Computed values

r²SCAN+U run on yttrium molybdenum fluoride YMoF6 [R-3] finished: density = 3.47 g/cm³, energy above competing phases = 53 meV/atom
r²SCAN+rVV10 run on Mg3In intermetallic [P63/mmc] finished: formation energy = -0.11 eV/atom